YMg2Pt3 (P4/mmm, No. 123) was studied in r²SCAN, where its unscreened plasma energy of free electrons equals 6.13 eV, its least unscreened plasma energy over polarisations equals 5.31 eV, its lowest plasmon equals 13.75 eV, its plasmonic quality −ε1/ε2 at 633 nm equals 0.75, its sunlight absorbed by an opaque piece equals 31 % and its daylight through a 10 nm film equals 31 %.
Within r2SCAN+rVV10, Ba2Pd4AgBi3 (P-4m2, No. 115) is found to have a unscreened plasma energy of free electrons of 3.72 eV, a least unscreened plasma energy over polarisations of 2.48 eV, a lowest plasmon of 10.80 eV, a plasmonic quality −ε1/ε2 at 633 nm of 0.19, a sunlight absorbed by an opaque piece of 47 % and a daylight through a 10 nm film of 42 %.
Li8Hg3 (R-3m, No. 166) was studied in r²SCAN, where its unscreened plasma energy of free electrons equals 5.79 eV, its least unscreened plasma energy over polarisations equals 5.51 eV, its lowest plasmon equals 7.40 eV, its plasmonic quality −ε1/ε2 at 633 nm equals 4.5, its sunlight absorbed by an opaque piece equals 13 % and its daylight through a 10 nm film equals 57 %.
Pd4Cu3In2 (C2/m, No. 12) was studied in r²SCAN, where its unscreened plasma energy of free electrons equals 6.74 eV, its least unscreened plasma energy over polarisations equals 5.63 eV, its plasmonic quality −ε1/ε2 at 633 nm equals 0.80, its sunlight absorbed by an opaque piece equals 30 %, its daylight through a 10 nm film equals 35 % and its width of hyperbolic range equals 0.00 eV.